Calculations on a C atom (in a molecule with no bond to the surface; bonded to 3 H and O; one of 3 alike) of intact adsorbed SiPh(OMe)3 on α-cristobalite SiO2(101) slab with single (Q3) silanols at a coverage of 4.9 nm⁻² (adsorbed at a surface density of 0.61 × 10¹⁴ per cm²) with HSE06 ΔSCF on r2SCAN+rVV10 geometries (remark: its lab check passed, but had no case like this) yield a C 1s core ionization energy (relative to the vacuum level of the surface with no adsorbate, calibrated using one experimental peak) of 292.49 eV.